Calculated properties

At the HSE06 hybrid DFT level, YScO4 (space group Cm) shows a calculated lowest direct bandgap of 5.608 eV.

At the LAK level, a neutral Al vacancy (next to 3 As and 1 Sb) in Al6As5Sb (space group C222) (24-atom cell, from the pure elements) (remark: doubtful: it includes the strain energy of another functional's geometry) shows an energy of formation of 3.65 eV.

At the DFT (PBEsol) level, a Mn_Cr center in ScCrO4 (space group Cmcm) (1 in 6) shows a substitution energy of 1.35 eV.

According to DFT (PBEsol), a Ti_La center in potassium lanthanum sulfide (space group R-3m) (1 in 7) has a net spin magnetic moment per cell of 1 μ_B and a largest single-site spin moment (m_max) of 0.736 μ_B.

According to DFT (PBEsol), the (100) surface plane of B19 MoRh (8.8 Å film) has an average nearest-neighbor distance of 2.573 Å, a z_max − z_min of the slab's atomic positions of 6.528 Å and a minimum atomic pair distance r_min of 2.548 Å.

According to MACE-MPA-0 (machine-learned potential), the (101) surface plane of PdNi2Al3 (space group P4/mmm) (11.1 Å film) has a surface energy γ of 1.90 J/m².

At the HSE06 hybrid DFT level, RbKMgH4 (space group I4mm) shows a volume of 16.7 Å3/atom.

According to optB88-vdW, a neutral Cd vacancy (site 2 of 2) in Cd4SnS5 (space group I4/mmm) (50-atom cell) has a density of states within about 0.4 eV of the Fermi energy of 0.136 states/eV per atom.

According to WC, LiCa2Y3S6 (space group C2/m) has a heat of formation of -2.27 eV/atom.

According to r²SCAN+rVV10+SOC, Sc substituting for Y in SrYCuS3 (space group Cmcm) (1 in 6) has a substitution energy of 0.58 eV.

According to mBJ, MgAl2GeO6 (space group C2/c) has a calculated widest gap in the density of states around EF of 5.191 eV and a calculated energy gap between occupied and unoccupied states of 5.191 eV.

At the PET-MAD-S 1.6 (machine-learned potential) level, a neutral Ru vacancy (next to 9 Al, 4 Ni and 1 Ru) in Ru3NiAl6 (space group Amm2) (30-atom cell, from the pure elements) shows an energy of formation of 1.82 eV.